First-principles data

bilayer of α-In2Se3-type In2S3 (fourfold side up) on α-In2Se3-type In2S3 (fourfold side down) midway between AbBcA BaCcB and AbBcA CbAaC stacking, notation starts at the bottom, capitals mark anions, charge added by symmetric dual gating, carriers thermalized at 300 K, structure kept fixed by rev-vdW-DF2 (remark: not checked against measurements) → electronic free energy relative to AbBcA BaCcB stacking with 3×10¹³ electrons per cm² 22.01 meV per unit cell